First-principles data

Compound; Symmetry; System; Method; Remark; Energy of formation [eV]
Nb6CP2; #12; neutral Nb vacancy (3-fold site), vs. pure elements, 27 atoms/cell; optB88-vdW; doubtful: it includes the strain energy of another functional's geometry; 2.8
Cd4HgS3Te2; #8; neutral Cd vacancy (next to 3 S and 1 Te), vs. pure elements, 30 atoms/cell; PBEsol+D3; doubtful: it includes the strain energy of another functional's geometry; 3.4
Ta2Ru3Si2; R3m; neutral Si vacancy (11-fold site), 28-atom cell, from the pure elements; DFT (LDA); -; 5.1
Pd3NiSi4; Pm; neutral Pd vacancy (site 2 of 3), 32-atom cell, from the pure elements; AM05; doubtful: it includes the strain energy of another functional's geometry; 2.6
Al6N4PSb; Cm; neutral Al vacancy (site 2 of 6), 24-atom cell, from the pure elements; mBEEF; doubtful: it includes the strain energy of another functional's geometry; 1.6
SrTaIr2Al; I-4m2; neutral Al-on-Ir antisite, 25-atom cell, from the pure elements; MS-B86bl; doubtful: it includes the strain energy of another functional's geometry; 1.5
Cd3Zn4O7; #8; neutral O vacancy (site 4 of 7), vs. pure elements, 28 atoms/cell; DFT-PBEsol; -; 2.8
Y2Cu3GaGe4; #115; neutral Ge antisite on the Cu site (4-fold site), vs. pure elements, 30 atoms/cell; rev-vdW-DF2; doubtful: it includes the strain energy of another functional's geometry; 2.1
Hf4Ta2Al3C3; #15; neutral C vacancy (site 1 of 2), vs. pure elements, 24 atoms/cell; DFT-r2SCAN; -; 3.6
TaMo7; P4/mmm; neutral Mo vacancy (site 1 of 4), 32-atom cell, Ta-rich; DFT-PBEsol; -; 3.9
Si6C5Ge; #6; neutral C vacancy (site 4 of 5), vs. pure elements, 24 atoms/cell; r2SCAN-L; doubtful: it includes the strain energy of another functional's geometry; 3.1
Ga4Al2BP7; #160; neutral Ga vacancy (site 3 of 4), vs. pure elements, 56 atoms/cell; SOGGA; doubtful; 3.9